Computed values

[r²SCAN] SrLuCuSe3 [Cmcm], (001) surface, ending in half a plane of SrCuSe over Se, from the bulk band edges: electron affinity = 3.4 eV
[r²SCAN] double perovskite Sr2ScSbO6 [P2_1/c], (10-1)-oriented surface, O termination above O and O, from the bulk band edges: electron affinity = 2.1 eV
[r²SCAN] FeSi-type OsSi [P213], (111) surface, ending in half a plane of Os over 3 Si, from the bulk band edges: electron affinity = 4.2 eV
[HSE06] ScAl(BO3)2 [R-3], (10-14)-oriented surface, O termination above O and B, from the bulk band edges: electron affinity = 2.3 eV
[HSE06] iodosyl trifluoride [P2_12_12_1], (010)-oriented surface, F termination above F, I and O, from the bulk band edges: electron affinity = 4.1 eV
[HSE06] Lu2MoO6 [I-42m], (101)-oriented surface, LuO termination above O, from the bulk band edges: electron affinity = 3.0 eV
[r²SCAN] BiRuO4 [C2/c], (11-1)-oriented surface, O termination above half a layer of Bi and O, from the bulk band edges: electron affinity = 4.7 eV
[r²SCAN] magnesium tantalate [P4_2/mnm], (101)-oriented surface, half a layer of Mg termination above O, from the bulk band edges: electron affinity = 3.8 eV
[HSE06] Cu2HgGeSeS3 [Cm], (11-1)-oriented surface, half a layer of Hg termination above S and Cu, from the bulk band edges: electron affinity = 4.6 eV
[HSE06] calcium magnesium metasilicate diopside, (001)-oriented surface, half a layer of O termination above O, from the bulk band edges: electron affinity = 1.3 eV
[HSE06] aluminum phosphite [P6_3/m], (10-11)-oriented surface, H termination above O and AlPO, from the bulk band edges: electron affinity = 0.5 eV
[HSE06] Pd3P2S8 [P-3m1], (0001) surface, ending in S over P, from the bulk band edges: electron affinity = 4.6 eV